DFT results

r2SCAN with spin–orbit coupling predicts that AlCo4Sc5 in P4/mmm has a magnetic anisotropy constant of -0.0001 MJ/m³ and a magnetic anisotropy energy of 0.00 meV per magnetic atom. r2SCAN meta-GGA predicts that Pt8Hf in I4/mmm has a field gradient Vzz (Hf) of -2.23 ×10²¹ V/m², a quadrupole coupling size (Hf) of 182 MHz and a highest NQR line (Hf) of 39.0 MHz. r2SCAN meta-GGA gives Sc5MnIr6 in Immm a field gradient's asymmetry (Mn) of 0.56. HSE06 hybrid DFT predicts that a random alloy of Pb0.745Sn0.255S in Fm-3m has a calculated band gap of 0.6 eV. r2SCAN+rVV10 gives ZnSr4N in C2/m a magnetic moment of 0.0 μB/atom. r2SCAN with spin–orbit coupling gives GaIrFe2 in P4/mmm a magnetic anisotropy constant of -1.39 MJ/m³ and a magnetic anisotropy energy of -0.23 meV per magnetic atom. r2SCAN meta-GGA gives the 193Ir Mössbauer resonance in In3Ir2Y2 in C2/m a quadrupole splitting (Ir) of 1.93 mm/s, a field gradient Vzz (Ir) of 12.3 ×10²¹ V/m² and a field gradient's asymmetry (Ir) of 0.34. r2SCAN+rVV10 and r2SCAN gives low-temperature trithallium lead pentabromide an electron polaron mass of 1.4 m_e.